r2SCAN+rVV10 run on amorphous TiO2 with 4.1 OH per nm², reaction O-H* + Ru(EtCp)2 → O-Ru(EtCp)* + EtCpH (Ru(EtCp)2 = bis(ethylcyclopentadienyl)ruthenium) at a full inhibitor layer of butylphosphonic acid (bound by BuPO3H2 + OH* → PC4H10O3* + H2O; 3.4 per nm²), 1.46 nm² cell (remark: not checked against measurements; from a constrained structure, not a true saddle; its electronic state is in doubt; one patch of a glass that a learned potential made) finished: ΔE‡ relative to the separated reactants = 7.84 eV, surface reaction barrier starting from the adsorbed state = 8.73 eV, shift of the transition-state energy by the inhibitor, inhibited less uninhibited surface, each at its best site = 7.43 eV
optB88-vdW//r2SCAN+rVV10 run on amorphous HfO2 with 6.7 OH per nm², reaction [C2H3O2]* + Hf(OtBu)4 → OtBu* + [C2H3O2]Hf(OtBu)3* (Hf(OtBu)4 = tetrakis(tert-butoxo)hafnium) at a full inhibitor layer of acetic acid (bound by AcOH + OH* → C2H3O2* + H2O; 6.7 per nm²), 1.19 nm² cell (remark: not checked against measurements; from a constrained structure, not a true saddle; one patch of a glass that a learned potential made; other bonds change too) finished: ΔE‡ relative to the separated reactants = 0.50 eV
rev-vdW-DF2//r2SCAN+rVV10 run on a-Si3N4 with 4.3 NH2/nm² and 4.3 NH/nm², reaction Ru(tmm)(CO)3 → Ru(tmm)(CO)2* + CO (Ru(tmm)(CO)3 = tricarbonyl(trimethylenemethane)ruthenium) at a full inhibitor layer of HCOOH (bound by HCOOH + NH2* → CHO2* + NH3; 4.3 per nm²), less one molecule per cell,, 1.16 nm² cell (remark: not checked against measurements; an unconfirmed saddle; its edge-sharing tetrahedra may be unusually reactive; one patch of a glass that a learned potential made; the slab has a lower form) finished: ΔE‡ relative to the separated reactants = 1.11 eV, surface reaction barrier starting from the adsorbed state = 1.64 eV, shift of the transition-state energy by the inhibitor, inhibited less uninhibited surface, each at its best site = 0.12 eV
optB88-vdW//r2SCAN+rVV10 run on clean Mo(110), reaction AlEt3 → C6H14Al* + H* (by C-H scission; AlEt3 = triethylaluminium) at a full inhibitor layer of butanethiol (bound by BuSH → C4H9S* + ½ H2; 5.9 per nm²), 1.54 nm² cell (remark: not checked against measurements; a structure isn't fully relaxed; from a constrained structure, not a true saddle; the inhibitors move aside, over an unknown barrier) finished: ΔE‡ relative to the separated reactants = 2.65 eV, surface reaction barrier starting from the adsorbed state = 3.37 eV, shift of the transition-state energy by the inhibitor, inhibited less uninhibited surface, each at its best site = 4.38 eV
rev-vdW-DF2//r2SCAN+rVV10 run on clean Cu(111), reaction [C12H28NSi]* + HfCl4 → Cl* + [C12H28NSi]HfCl3* at a full inhibitor layer of (dimethylamino)dimethyl(octyl)silane (bound by SiMe2(nOct)(NMe2) → SiC12H28N* + ½ H2; 1.3 per nm²), 1.48 nm² cell (remark: not checked against measurements) finished: ΔE‡ relative to the separated reactants = 0.78 eV, surface reaction barrier starting from the adsorbed state = 1.16 eV, ΔE_rxn (separated reactants → adsorbed products) = 0.50 eV
rev-vdW-DF2//r2SCAN+rVV10 run on a-SiO2 (4.1 OH/nm²), reaction O-H* + HfCp(OMe)3 → O-Hf(C5H5)(OMe)2* + MeOH (HfCp(OMe)3 = (cyclopentadienyl)trimethoxohafnium) at a full inhibitor layer of acetic acid (bound by AcOH + OH* → C2H3O2* + H2O; 3.4 per nm²), 1.45 nm² cell (remark: not checked against measurements; one patch of a glass that a learned potential made; the slab has a lower form) finished: ΔE‡ relative to the separated reactants = -0.13 eV, surface reaction barrier starting from the adsorbed state = 0.52 eV, shift of the transition-state energy by the inhibitor, inhibited less uninhibited surface, each at its best site = 0.87 eV, ΔE_rxn (separated reactants → adsorbed products) = -0.26 eV, net reaction energy with reactants and products at infinite separation = -0.05 eV
r2SCAN on r2SCAN+rVV10 geometries run on phosphosilicate glass (PSG) with P:Si = 1:8 (Si32P4O74 model), reaction P-O + H2 → P-H + H-O of one molecule with one P-O bond, at one 1.55 Å bond picked for a low transition state, with the attacked P bonded to 4 O, and the leaving O to 1 P and 1 Si at an angle of 147° to the bond (remark: barely checked against measurements; the glass is a bond-switching model; probably about 0.2 eV too low, to judge by coupled cluster on molecules; the highest of 2 saddles; the H passes by way of another atom; a higher saddle may lie on the way) finished: E_TS (vs. free gas + empty glass) = 2.16 eV, transition-state energy above the molecule's lowest state beside the bond = 2.09 eV
optB88-vdW//r2SCAN+rVV10 run on clean Pt(111), reaction [C4H9S]* + HfCl4 → Cl* + [C4H9S]HfCl3 at a full inhibitor layer of butanethiol (bound by BuSH → C4H9S* + ½ H2; 5.4 per nm²), 1.67 nm² cell (remark: not checked against measurements; from a constrained structure, not a true saddle; the products lie above the transition state) finished: ΔE‡ relative to the separated reactants = 1.60 eV
PBE0-D3(BJ) on r2SCAN+rVV10 geometries run on hydrogenated amorphous SiC with 42 atomic percent hydrogen (simulated as Si40C44H60), reaction Si-C + H2O → Si-OH + H-C of one molecule with one Si-C bond, mean over 3 typical bonds (remark: barely checked against measurements; the glass is a bond-switching model; probably about 0.2 eV too low, to judge by coupled cluster on molecules) finished: E_TS (vs. free gas + empty glass) = 2.67 eV, transition-state energy above the molecule's lowest state beside the bond = 2.93 eV
RPBE//r2SCAN+rVV10 run on Cl-covered Si(001)-2×1 with rebonded SB steps, reaction SiH3(g) + Cl* → SiH3Cl(g) (abstraction by a radical) at a surface Si atom that is rebonded to a step, 4.73 nm² cell (remark: r2SCAN+rVV10 missed its lab check on barriers; a barrierless path may exist) finished: ΔE_TS with reactants at infinite separation as reference = -0.08 eV, reverse barrier from the adsorbed products = 0.38 eV, overall activation energy, largest rise from any state to a later one, with desorption included = 0.04 eV
r2SCAN+rVV10 run on clean Ru(0001), reaction HfCl4 → HfCl3* + Cl* at a full inhibitor layer of bis(dimethylamino)dimethylsilane (bound by SiMe2(NMe2)2 → SiC6H17N2* + ½ H2; 1.9 per nm²), less one molecule per cell,, 1.57 nm² cell (remark: not checked against measurements) finished: ΔE‡ relative to the separated reactants = -2.94 eV, surface reaction barrier starting from the adsorbed state = 0.23 eV, shift of the transition-state energy by the inhibitor, inhibited less uninhibited surface, each at its best site = -0.12 eV, ΔE_rxn (separated reactants → adsorbed products) = -2.93 eV
ωB97M-V//r2SCAN+rVV10 run on hydroxylated monoclinic ZrO2 (-111) surface with a bridging OH density of 4.5 nm⁻², reaction O-[C3H9Si]* + Zr(NMe2)4 → O-Zr(NMe2)3* + [C3H9Si]NMe2 (Zr(NMe2)4 = tetrakis(dimethylamido)zirconium) at a full inhibitor layer of (dimethylamino)trimethylsilane (bound by SiMe3(NMe2) + H* → SiC3H9* + C2H7N; 3.0 per nm²), less one molecule per cell,, 1.33 nm² cell (remark: not checked against measurements; the top may be a constrained point on the way into the layer) finished: ΔE‡ relative to the separated reactants = 0.16 eV